Q: What does DFT (PBE) give for tungsten molybdenum oxide (WMoO6) in P4/n, tetragonal (uniaxial strain ∥ [100]: -1.5%)?
A: The lattice constant c is 8.185 Å, the density is 5.558 g/cm³, the mean distance to the nearest neighbour is 1.819 Å, the shortest distance from W to its first shell of neighbours is 1.747 Å, the longest distance from W to its first shell of neighbours is 1.917 Å and the mean transverse strain is 0.146 %.

Task: estimate the DFT (PBE) result for Zr2InS3 in P-3m1 (remark: doubtful).
Answer: lattice constant c 11.34 Å